a reaction intermediate of WO₂Cl₂ + AlH(CH₃)₂ → WH(O)₂Cl + Al(CH₃)₂Cl (ligand exchange, gas phase) (spin singlet, original and newly formed bonds coexisting) was studied in ωB97X-D3(BJ), where its separation of the aluminum and chlorine atoms between which the reaction forms a bond equals 2.27 Å and its Al-Cl Mayer bond order (bond formed by the reaction) equals 0.66.
Within ωB97X-D3(BJ), the product complex of the gas-phase ligand exchange MoCl$_5$ + Al(N(CH$_3$)$_2$)3 → Mo(N(CH$_3$)$_2$)Cl$_4$ + Al(N(CH$_3$)$_2$)2Cl (doublet spin state) is found to have a separation of the aluminum and chlorine atoms between which the reaction forms a bond of 2.13 Å and an Al-Cl Mayer bond order (bond formed by the reaction) of 1.16.
Within ωB97X-D3(BJ), the entrance-channel complex of the gas-phase AlCl₃ + GeH₃ → AlCl₂ + GeH₃Cl abstraction (2S+1 = 2) is found to have a length of the Al–Cl bond that is cleaved in the reaction of 2.09 Å, a Mayer bond order of the Al–Cl bond broken in the reaction of 1.19, a separation of the germanium and chlorine atoms between which the reaction forms a bond of 3.62 Å and a Ge-Cl Mayer bond order (bond formed by the reaction) of 0.04.
the post-reaction complex for the gas-phase ligand metathesis Ru(CH$_3$)$_2$Cl$_2$ + Al(CH$_3$)$_3$ → Ru(CH$_3$)$_3$Cl + Al(CH$_3$)$_2$Cl (2S+1 = 3) was studied in ωB97X-D3(BJ), where its separation of the aluminum and chlorine atoms between which the reaction forms a bond equals 2.27 Å and its Al-Cl Mayer bond order (bond formed by the reaction) equals 0.64.